DFT results

| formula | symmetry | functional | result |
|---|---|---|---|
| TaRe3Be8 | P3m1, trigonal | r2SCAN | free-carrier plasma energy without interband screening 4.25 eV; minimum principal-axis bare plasma energy ħω_p,min 3.93 eV; lowest bulk plasmon energy 8.81 eV; opaque-surface solar absorptance α_sol 42 %; T_vis of a 10 nm film 21 %; width of the photon-energy range with hyperbolic dispersion 0.00 eV |
| Y3CuTe2 | C2/m, monoclinic | r2SCAN+rVV10 | mean Bader effective charge Q_B of Y 1.64 e; mean Bader effective charge Q_B of Cu -1.96 e; mean Bader effective charge Q_B of Te -1.48 e |